Calculated properties

rhombohedral C5 Mo1 Ti3 V1 [R3m, No. 160] / PBEsol with the coupling to phonons / electronic specific heat coefficient γ: 11.12 mJ/(mol K²)
rhombohedral B2 Mg2 O1 [R-3m, No. 166] / DFT (r2SCAN) / ρ$_{calc}$: 3.01 g/cm³ / cohesive energy: 4.98 eV/atom / DOS(E$_{F}$): 0.145 per eV per atom